DFT results

Calculations on TaWN2 (space group Imm2) with PET-OMat-S (machine-learned potential) yield an enthalpy of formation of -0.7 eV/atom.